DFT results

According to DFT-PBE, CN$_{4}$Si$_{2}$ [Aea2] has a formation energy per atom of -0.63 eV per atom.
At the DFT (r2SCAN) level, TiGaAlGe [I-4m2] shows a formation energy per atom of -0.37 eV per atom.